DFT results

Task: estimate the DFT-LDA result for Pb2Sn2Se2STe (space group Cm) (remark: doubtful: it includes the strain energy of another functional's geometry).
Answer: energy of mixing from Pb2Sn2S3Te and Pb2Sn2Se3Te in the Cm structure 1.852 meV/atom